Simulation summary

PBEsol on HSE06 geometries run on tetragonal GeO2, Ge monovacancy (VGe), charge -2, spin 1, about Ci symmetry, nucleus: O with 2 Ge at 1.77 to 1.78 Å, 2.77 Å from the atom with the most spin, mean of 2 alike finished: isotropic ¹⁷O HFCC = -5.21 MHz, ¹⁷O dipolar hyperfine coupling T (A∥ = a_iso + 2T) = -4.92 MHz, local spin population from Voronoi analysis = 0.076 electrons
BEEF-vdW on rev-vdW-DF2 geometries run on pristine Cu(111), ordered monolayer of the carboxylic acid C13H23F3O2 (R-COOH → RCOO* + ½ H2, R = 12,12,12-trifluorododecyl), 4.55 molecules per nm², 1 per cell (remark: not checked against measurements) finished: average reaction energy per adsorbate (uncoated surface and gas as reference, negative = favourable) = -1.12 eV, work function of the unfunctionalized surface = 4.98 eV
r2SCAN run on wurtzite GaN, Pt interstitial (Pt(i)), charge 0, atom: N with 4 Ga at 1.86 to 1.97 Å, 3.2 Å from the defect finished: net Bader charge on N in the ground state = -1.58 e, N Bader charge variation ΔQ with respect to the perfect lattice = 0.03 e
optB88-vdW//rev-vdW-DF2 run on MoH(CO)2* → MoH(CO)* + CO* on Mo(110) (remark: the same calculation in rev-vdW-DF2 missed its lab check) finished: energy barrier for the surface reaction from the adsorbed initial state = 0.45 eV
optB86b-vdW on r2SCAN geometries run on Mo2N (space group I41/amd), Si incorporated on the N sublattice (SiN) (remark: not checked against measurements; the host's order may not be its lowest; the perfect host can distort, which makes this less sure) finished: Si impurity formation energy, referenced to bulk Si and N2 = 4.21 eV
TASK run on near-interface oxygen vacancy in a-HfO2/a-InGa3Zn2O8, 0.1 Å into the amorphous HfO2 from interface 2, at a site bonded to 2 Hf + 1 In + 1 Zn (remark: one site in one model; a metastable level in HSE06; not converged with the cell's size; the same calculation in HSE06 missed its lab check) finished: +1/0 CTL referenced to the VBM of amorphous InGa3Zn2O8 = 1.93 eV
HSE06-D3//r2SCAN+rVV10 run on BMe3 adsorbed on α-cristobalite SiO2(101) with 2.4 OSiMe3 and 2.4 OH per nm², coverage 0.61 per nm², intact (remark: not checked against measurements; one of several forms of this termination) finished: adsorption energy E_ads (negative = exothermic) = -0.45 eV
transition-state theory on RPBE with r2SCAN+rVV10's prefactor run on isolated Ru atom adsorbed at the B-type ledge of Ir(111) (triangular microfacet geometry) (remark: the same calculation in r2SCAN+rVV10 missed its lab check on barriers; functionals disagree on its spin; the prefactor is assumed, and may be tenfold off) finished: rate constant k(25 °C) per path for descent of the step by the exchange mechanism = 28000 s⁻¹, rate constant k(100 °C) per path for descent of the step by the exchange mechanism = 1.1e+06 s⁻¹, rate constant k(250 °C) per path for descent of the step by the exchange mechanism = 6.9e+07 s⁻¹, rate constant k(400 °C) per path for descent of the step by the exchange mechanism = 7e+08 s⁻¹
PBE0-D3(BJ) on r2SCAN+rVV10 geometries run on amorphous carbon-doped silicon oxide (SiCOH) with a methyl/Si molar ratio of two thirds (represented by Si27C18O45H54), reaction Si-CH3 + H2O → Si-OH + CH4 of one molecule with one Si-CH3 bond, at one 1.83 Å bond picked as typical, with the attacked Si bonded to 3 O and 1 C, and the leaving C to 3 H and 1 Si at angles of 108°, 111° and 113° to the bond (remark: the glass is a bond-switching model) finished: calculated Γ-point band gap of the cell before the molecule is introduced = 7.97 eV, calculated E_g(Γ) of the cell in the reactant complex = 7.81 eV, calculated zone-center band gap of the transition-state supercell = 7.55 eV, calculated product-state energy gap of the cell at the Gamma point = 7.95 eV
rev-vdW-DF2 run on SiClN(C(CH3)(NCH(CH3)2))(CH(CH3)2)* dissociation on Si-terminated NiSi2(111) (forming SiN(C(CH3)(NCH(CH3)2))(CH(CH3)2)* + Cl*) (remark: not checked against measurements) finished: energy of reaction with all species adsorbed separately = -0.21 eV
PBEsol ΔSCF on r2SCAN+rVV10 geometries run on bare TiN(100), Ru atom (bonded to 7 C) of intact adsorbed tricarbonyl(1,3-cyclohexadiene)ruthenium, coverage 0.86 per nm² (remark: its lab check passed, but had no case like this; its calibration, in a metal, may not carry over; less sure for a transition metal in a compound) finished: Ru 3d5/2 core-level binding energy (CLBE, Fermi-level reference, aligned to one measured peak) = 281.59 eV
PBEsol run on wz-ZnO with a cation-site Ca concentration of 4.17%, stress-free, one quasi-random Zn46Ca2O48 cell (remark: not checked against measurements) finished: electromechanical coupling coefficient k_t² = 8.0 %
rev-vdW-DF2 run on cyclo[CH(SiCl)CHCHCHCH] adsorbed on Si/Ti-terminated C54-TiSi2(131) (axes a < b < c) (remark: this method missed its lab check; some starts fell apart, so it may be short-lived) finished: formation energy ΔE_f with respect to gaseous HCl, SiH4, CH4 and H2 = 2.96 eV
rev-vdW-DF2 run on substitutional O at a top-layer Ni site of the Ni-terminated δ-Ni2Si(100) surface, axes b < a < c, O relaxes off the site (remark: this method missed its lab check on pure metals) finished: segregation energy relative to the equivalent site 4.4 Å below the surface (negative if this site is favored) = -2.10 eV
LDA on r2SCAN+rVV10 geometries run on O-site vacancy at the (100)-plane 180° domain wall in Pca2₁ orthorhombic HfO2, with the tetragonal pattern kept and the polar layers in register, charge 0, defect at (0.25, 0.75, 0.25) of the non-polar parent's cell, 3-fold O site, one defect per 51 Å² of wall (remark: not checked against measurements; the fixed cell favours places midway through a step) finished: defect–domain-wall binding energy (positive = attractive) = 0.081 eV
HSE06 ΔSCF on r2SCAN geometries run on amorphous In-Ga-Zn oxide (In:Ga:Zn = 1:3:2), Zn atom (neighbours O at 1.92, 1.95, 1.98 and 2.01 Å; nearest metal Ga at 3.01 Å; 3.26 Å from the defect) at an O vacancy (charge +2; the missing O was bonded to 1 In, 1 Ga and 1 Zn; nearest metals Zn at 2.4 Å, In at 2.5 Å, Ga at 2.8 Å, Zn at 3.1 Å and Zn at 3.3 Å) (remark: not checked against measurements; a learned potential made the glass; without the cell's charged background, about 0.2 eV higher per unit of positive charge) finished: zinc 2p core-level binding energy minus its mean value in the film without defects = -0.57 eV
LDA run on tetragonal (P42/nmc) ZrO2 with La on 6.25% of the cation sites, Y on 6.25% of the cation sites and compensating vacancies on 3.12% of the O sites, stress-free, one quasi-random Zr28La2Y2O62 cell (remark: not checked against measurements) finished: average high-frequency dielectric constant ε_∞ = 5.43
PBEsol run on Rh (space group Fm-3m), jump of one solute Re atom into a neighboring Rh vacancy, 2.69 Å jump with fractional vector 0, 0.5, 0.5 (remark: not checked against measurements; not relaxed in its magnetic state) finished: energy barrier E_b = 2.83 eV
optB88-vdW//r2SCAN+rVV10 run on bare W(110) surface, hexamethyldisilazane adsorbed, 1.13 nm² cell (remark: not checked against measurements) finished: molecular adsorption energy (negative if bound) = -0.77 eV
HSE06 on r2SCAN geometries run on amorphous In-Ga oxide (In:Ga = 1:1), O atom (bonded to 1 In and 2 Ga; to 2 In and 2 Ga without the defect; 2.76 Å from the defect) at an O vacancy holding one H (charge -1; as H on metal; the missing O was bonded to 2 In and 1 Ga; nearest metals Ga at 1.7 Å, In at 2.3 Å, In at 2.4 Å, Ga at 3.1 Å and In at 3.2 Å) (remark: such values missed their lab check; a learned potential made the glass; metals trap two of the electrons, and in HSE06 such forms are almost never as stable as charge +1) finished: NQCC C_Q for ¹⁷O = 5.29 MHz
LAK on r2SCAN geometries run on amorphous InGaZnO4 (a-InGaZnO4), O atom (bonded to 2 In and 2 Zn; 2.77 Å from the defect) at interstitial H (charge -1; as H on metal; nearest metals Zn at 1.6 Å, Ga at 1.9 Å, Zn at 2.7 Å, Zn at 3.0 Å and Zn at 3.6 Å) (remark: such values missed their lab check; a learned potential made the glass; usually not the lowest form at this charge) finished: NQCC C_Q for ¹⁷O = -2.30 MHz
PBEsol on r2SCAN geometries run on NbP (space group I41md), shear displacement by [1-10] across the (001) plane, between atomic planes 1.91 Å apart (remark: not checked against measurements) finished: unstable stacking-fault energy, relaxed only along the normal = 1669 mJ/m²
PBEsol ΔSCF on r2SCAN+rVV10 geometries run on β-Si3N4(0001) slab terminated by 6.0 NH2 and 6.0 NH per square nanometer of surface, C atom (in C3H9HfO3; bonded to 3 H and O; one of 3 alike) of the adsorbed product of the step N-H* + Hf(OMe)4 → N-Hf(OMe)3* + MeOH, coverage 0.67 per nm² (remark: its lab check passed, but had no case like this; the product may have lower forms) finished: C 1s core-electron binding energy (CEBE) from the adsorbate-free substrate's vacuum level on a scale anchored to one measured line = 289.96 eV
r2SCAN+rVV10//rev-vdW-DF2 run on reaction RuOF4(g) + 3 CH3OH(g) → Ru(s) + 2 CF2O(g) + CO2(g) + 6 H2(g) (remark: this method missed its lab check, putting depositions too far uphill) finished: reaction energy (electronic) = -0.38 eV, Δ_rG at 200 °C, p_i = 1 bar for every gas = -4.18 eV, Δ_rG at 300 °C, p_i = 1 bar for every gas = -4.72 eV, Δ_rG at 400 °C, p_i = 1 bar for every gas = -5.29 eV